* hexagonal La7Ni3 (No. 186), -1% biaxial strain parallel to (10-10): optB86b-vdW density of states within about 0.4 eV of the Fermi level 1.179 states/eV per atom
* orthorhombic PtCu3Al8 (No. 21), +0.75% biaxial strain parallel to (001): PBEsol density of states within about 0.4 eV of the Fermi level 0.383 states/eV per atom, energy relative to the unstrained cell 0.963 meV/atom, mean in-plane stress, positive in tension 1.283 GPa
* quadruple perovskite SrCu3Ru4O12: vdW-DF-C09 density of states within about 0.4 eV of the Fermi level 0.779 states/eV per atom, largest spin moment on one atom 0.001 μB
* rhombohedral LaIr3 (No. 166), at p = 4 GPa: LDA density of states within about 0.4 eV of the Fermi level 0.877 states/eV per atom
* Ba2FeNbO6 (P4/mmm), spins ferromagnetic: LDA density of states within about 0.4 eV of the Fermi level 0.227 states/eV per atom, spin polarisation near the Fermi level -40.93 %, largest spin moment on one atom 3.254 μB
* monoclinic GaAlNAs (No. 8), ordering with Cm symmetry, 50% of pairs unlike: PBEsol density of states within about 0.4 eV of the Fermi level 0.061 states/eV per atom, energy relative to the Pm order 0.361 meV/atom
* monoclinic Hf2ZrTaSe8 (No. 10), -0.5% uniaxial deformation along [010]: r2SCAN+D3(BJ) (remark: doubtful) density of states within about 0.4 eV of the Fermi level 0.239 states/eV per atom
* hexagonal WSe3 (No. 191): PBE+D3(BJ) density of states within about 0.4 eV of the Fermi level 0.732 states/eV per atom, energy relative to the P4/ncc structure 285.7 meV/atom
* cubic SrVO3 (No. 221), FM ordering: SCAN density of states within about 0.4 eV of the Fermi level 0.329 states/eV per atom, spin polarisation near the Fermi level 82.29 %
* orthorhombic Ag5In (No. 25): PBE density of states within about 0.4 eV of the Fermi level 0.283 states/eV per atom
* Ni2Ge (Pnma): PBEsol density of states within about 0.4 eV of the Fermi level 0.496 states/eV per atom
* rutile VO2 (No. 136), FM ordering: LDA+U density of states within about 0.4 eV of the Fermi level 0.550 states/eV per atom, spin polarisation near the Fermi level 100 %, largest spin moment on one atom 1.157 μB
* tetragonal Mo3Nb3CN5 (No. 99), lattice fixed to that of Ta3Nb3CN5: r2SCAN density of states within about 0.4 eV of the Fermi level 0.446 states/eV per atom
* monoclinic Pt8GeSi7 (No. 8): PBEsol density of states within about 0.4 eV of the Fermi level 0.251 states/eV per atom
* CuMgSe2 (P-6m2): PBE+D3 density of states within about 0.4 eV of the Fermi level 0.453 states/eV per atom
* orthorhombic HfTaTi2O8 (No. 47), +0.5% biaxial strain parallel to (001): r2SCAN density of states within about 0.4 eV of the Fermi level 0.359 states/eV per atom, spin polarisation near the Fermi level 55.76 %, largest spin moment on one atom 0.489 μB, energy relative to the unstrained cell 0.862 meV/atom, mean in-plane stress, positive in tension 2.842 GPa